DFT results

| Crystal | System | Method | Remark | Result |
|---|---|---|---|---|
| α-cristobalite SiO2(101) with 4.9 single silanols per nm² | etch step (*O)2Si(OH)2 + H2O(g) + NH3(g) → (*O)Si(OH)3 + *OH + NH3(g) (H2O breaking the Si-O back bond, with NH3 as the proton's relay; once the site has reacted with 1 H2O), 1.63 nm² cell | HSE06-D3(BJ)//r²SCAN+rVV10 with a CCSD(T) cluster correction | r2SCAN+rVV10 missed its lab check on barriers; a higher saddle may lie on the way; the saddle covers only a later part of the step | activation barrier (from the adsorbed state) 1.10 eV; transition-state energy (relative to the separated reactants) -0.17 eV |
| surface reaction C2H2* → CHC* + H* on the Si-terminated IrSi(011) surface (axes b < a < c) | - | optB88-vdW//rev-vdW-DF2 | not checked against measurements | reaction energy (each species adsorbed separately) 0.71 eV |
| hydroxylated monoclinic HfO2(-111), with 2.3 terminal OH and 2.3 bridging OH per nm² | surface Hf atom (bonded to 6 O, and to N of the adsorbate; 1.5 Å below the adsorbate-free surface's top heavy atom) beside intact adsorbed HfCp(NMe2)3, coverage 0.76 per nm² | r²SCAN+rVV10 | - | shortest bond length Hf-O 2.07 Å; longest bond length Hf-O 2.23 Å; bond length Hf-N (to the adsorbate) 2.40 Å |
| gas-phase reaction HfCpCl3 + SiH(OSiH3)3 → Hf(Si(OSiH3)3)CpCl2 + HCl | second reactant: a molecular model of a hydride; surface modeled: silica | transition-state theory with Eckart tunneling on r²SCAN-D4//ωB97X-D3(BJ) | not checked against measurements; another of the model's groups binds in the highest saddle, which may lie too low | log10 of the rate constant in cm³ molecule⁻¹ s⁻¹ (100 °C, high-pressure limit) -45.8; log10 of the rate constant in cm³ molecule⁻¹ s⁻¹ (200 °C, high-pressure limit) -39.7; log10 of the rate constant in cm³ molecule⁻¹ s⁻¹ (300 °C, high-pressure limit) -35.6; log10 of the rate constant in cm³ molecule⁻¹ s⁻¹ (400 °C, high-pressure limit) -32.8 |